Computed values

## Ga₄SrY [I4̄m2]
r²SCAN results
perceptual lightness L*: 71
CIELAB a* (+ red, − green): 2
colour coordinate b*: 0.00
CIELAB chroma C*: 2

## Fe3GaGe2 [P6/mmm]
r²SCAN results
magnetic moment per atom: 0.00 μ_B/atom

## Rh₄Y₃ [R3̄]
r²SCAN results
free-carrier plasma frequency: 2.75 eV
root-mean-square Fermi velocity: 3.18 ×10⁵ m/s
ρ·λ: 23.0 ×10⁻¹⁶ Ω m²
ħω_p,min: 2.72 eV
maximum plasma frequency: 2.77 eV
ρλ product along the best axis: 22.9 ×10⁻¹⁶ Ω m²

## Ba3GaI2 [C2/m]
r2SCAN+rVV10 results
formation enthalpy: -1.23 eV/atom

## Cu₅Ti [Cmmm]
r²SCAN results
calculated VBM–CBM gap: 0.00 eV

## CsO₈TeV₂ [P3̄]
r²SCAN results
T_vis of a 10 nm film: 97 %
hyperbolic window width: 0.19 eV
avg. Im ε_inter for λ from 800 to 2500 nm: 1.6

## AgAl₅Po₈ [C2]
r2SCAN+rVV10 results
average volume per atom: 33.9 A^3/atom

## Ba₄O₁₂Pu₃U [P1̄]
r2SCAN+U results
formation enthalpy: -3.41 eV/atom